First-principles data

Q: What does r2SCAN + spin-orbit coupling give for ordered Cd₀.₅Zn₀.₅Te [No. 8]?
A: The intrinsic S at T = 600 K (DOS scattering model) is -998 uV/K and the intrinsic S at T = 900 K (DOS scattering model) is -667 uV/K.